Calculated properties

| compound | space group | case | method | remark | result |
|---|---|---|---|---|---|
| ReSb4 | P-1 | (010) surface, 12.9 Å film | optB88-vdW | doubtful: it includes the strain energy of another functional's geometry | surface energy per unit area 0.55 J/m^2 |
| ZrTi3Si8 | Amm2 | - | r2SCAN+SOC | - | mean density of states in a window of roughly ±0.4 eV centred on EF 0.265 states/eV per atom |
| K3NaTe2O6 | P-3 | - | SCAN | - | directionally averaged hole effective mass (harmonic mean) 2.032 m₀; enthalpy of mixing ΔH_mix from the P-3 end members K2TeO3 and Na2TeO3 10.10 meV per atom |
| SnSi4C5 | R3m | neutral vacant silicon site (site 2 of 4), 40-atom supercell, referenced to the pure elements | SevenNet-0 (machine-learned potential) | - | formation energy E_f 8.46 eV |
| K2Hg7 | P-3m1 | - | LDA (VWN) | - | mean density of states in a window of roughly ±0.4 eV centred on EF 0.349 states/eV per atom |
| Fe2VN3 | P3m1 | - | DFT-PBE | - | mean density of states in a window of roughly ±0.2 eV centred on EF 0.659 states/eV per atom; spin polarization ratio near the Fermi energy 29.01 %; largest local magnetic moment (spin contribution) 0.608 μ_B |
| VHf2NbO8 | I-4 | - | DFT-PBEsol | - | total magnetic moment per atom 0.17 μB per atom |
| (010) Ni2GeSi surface | P21/m | slab thickness = 5.0 Å | DFT (LDA) | - | E_vac − EF 4.84 eV |
| TiO2 | - | film with its surfaces parallel to the (110) planes, t ≈ 8 Å, outermost O atoms replaced with Se | DFT-PBEsol | - | avg. NN distance rNN 1.993 Å; thickness between the outermost atoms 8.486 Å; nearest-neighbor distance between a substituted site and the rest of the film 2.447 Å |
| Al4AsSb2P | Pm | neutral arsenic on the phosphorus site, 32-atom supercell, referenced to the pure elements | DFT-r2SCAN | - | formation energy E_f 0.02 eV |
| GaAlO3 | R32 | - | MACE-MPA-0+D3(BJ) (machine-learned potential) | - | volume 9.2 Å^3/atom |
| BaAl4 | I4/mmm | Zn substituting for Al (5-fold site), 1 in 20 | DFT-r2SCAN | - | energy of substitution -0.14 eV |